Calculated properties

Mg3ZnO4 [#12], (010) surface plane, 4.5-Å-thick slab
functional: rigid-ion Morse (force field)
surface energy per unit area: 2.03 J m-2

diamond-cubic Ge [#227]
functional: DFT (LDA)
computed energy gap between occupied and unoccupied states: 0.000 eV

Mo2CrN3 [#187], V_{Mo} (q = 0), supercell size: 24 atoms
functional: DFT (PBEsol)
avg. 1NN radial relaxation around the defect (+ outward, − inward): 0.047 Å
largest displacement of a host atom: 0.088 Å

Sn2Si2Ge3C [#8], (010) surface plane, 7.8-Å-thick slab
functional: DFT (PBE)
average nearest-neighbor distance: 2.235 Å
geometric slab thickness excluding atomic radii: 7.560 Å
smallest interatomic separation: 1.818 Å